Simulation summary

We ran HSE06 on Ti2HfSb(001) (Cmcm, no. 63) (7.8 Å thin film) (remark: doubtful: it includes the strain energy of another functional's geometry) and found that its surface energy σ is 2.0 J/m^2.
When the S(Br) defect (5-fold site) in NiK2Br5 (I4mm, no. 107) (1 out of 20) is calculated with HISS, the calculated widest DOS gap near the Fermi level EF is 1.369 eV, the calculated occupied-unoccupied gap is 1.101 eV, the cell spin magnetic moment is 3 μ_B and the largest atomic spin magnetic moment is 1.278 μ_B.